DFT results

r²SCAN gives Al2B (R-3m) a resistivity times mean free path, ρλ (along c) of 7.537 10⁻¹⁶ Ω m².